Computed values

In₂Ga₂Al₂AsSb₅ (P1) by DFT-PBEsol → energy of mixing from Ga4Al2AsSb5 and In4Al2AsSb5 in the C2 structure 7.733 meV/atom